With GGA-PBE, we obtain for MnSiO₄ (Cmmm) a unit-cell parameter a of 6.164 angstrom, a lattice parameter b of 6.186 angstrom and a cell length c of 2.755 angstrom.

Calculations on 21R-SiC (R3m) with GGA-PBE yield a unit-cell parameter a of 3.094 angstrom and a cell length c of 53.12 angstrom. When it is measured, a = 3.073, c = 52.78 Å (21R).